According to TASK, interstitial H near the Si3N4/Al0.25Ga0.75N interfaces on both polar faces (5.0 Å into the amorphous Si3N4 from interface 1, the metal face, (0001), of Al0.25Ga0.75N against Si3N4, bonded to 1 N at charge +1, bonded to 1 Si at charge -1) (remark: one site in one model; a metastable level in HSE06; the same calculation in HSE06 missed its lab check) has a trap energy E_T − E_V for the 0/-1 transition, with respect to the Al0.25Ga0.75N valence band of 1.02 eV.